Simulation summary

wurtzite AlN [P63mc, No. 186], vacancy–scandium defect pair (V_N–Sc_Al), charge -2, spin 1/2, about C1 symmetry, nucleus: Al with 3 N at 1.95 to 1.97 Å, 2.81 Å from the atom with the most spin by HSE -> e²qQ/h of ²⁷Al -8.37 MHz, nuclear quadrupole coupling asymmetry η 0.31, ∫(ρ↑ − ρ↓) dV over the atom's Voronoi cell 0.125 electrons, N_s↑ − N_s↓ in the atom's PAW sphere 0.018 electrons, N_p↑ − N_p↓ in the atom's PAW sphere 0.022 electrons, integrated d spin density inside the atomic PAW sphere 0.005 electrons
sapphire (Al2O3), zirconium–calcium defect pair (Zr_Al–Ca_Al), charge +1, spin 1/2, about C1 symmetry, nucleus: Al with 6 O at 1.85 to 1.98 Å, 1.87 Å from the atom with the most spin by PBEsol on HSE06 geometries (remark: the sign means little, as η is near 1) -> e²qQ/h of ²⁷Al 1.43 MHz